Simulation summary

We ran DFT-HSE06 on a nanosheet of BiSbSe3 in R3m (3 layers) (remark: doubtful) and found that its CBM depth below vacuum is 4.92 eV.
When a nanosheet of As2S3 in P-1 (2 layers) is calculated with HSE06@PBE, the CBM depth below vacuum is 3.28 eV.
When In3PAsSb(11-20) in P3m1 (4.4 Å film) is calculated with PBE+D3(BJ), the CBM depth below vacuum is 3.54 eV.
We ran PBE+D3(BJ) on a nanosheet of 2H-PbI2 (1 layer) and found that its CBM depth below vacuum is 3.74 eV.
We ran PBE+D3(BJ) on Si2GeSn(11-20) in R3m (10.3 Å film, hydrogen-capped) and found that its CBM depth below vacuum is 3.48 eV.
When a nanosheet of Sb2SeTe2 in R3m (1 layer) is calculated with HSE06@PBE (remark: doubtful), the CBM depth below vacuum is 4.34 eV.
We ran HSEsol on NaAgH2F4(0 1 0) in C2/m (5.3 Å film) and found that its CBM depth below vacuum is 2.39 eV.
We ran WC on Pb5Se4Te(1 0 0) in C2/m (12.6 Å film) and found that its CBM depth below vacuum is 3.98 eV.
When AlBSb2(11-20) in R3m (4.0 Å film) is calculated with WC, the CBM depth below vacuum is 4.07 eV.
When the (010) surface of Al2GeSiO7 in Cm (11.8 Å film) is calculated with DFT-PBEsol, the CBM depth below vacuum is 4.22 eV.
We ran HSE06@PBE on tetragonal HfO2(1 0 0) (3.6 Å film) and found that its CBM depth below vacuum is 1.62 eV. In the lab, HfO2 (phase not stated) shows an electron affinity of 2.7 eV.
When a slab model of the (010) surface of InGaAlAs3 (about 10 Å thick ({100} on the underlying tetragonal axes), with P for the outermost As) is calculated with PW91, the CBM depth below vacuum is 4.32 eV.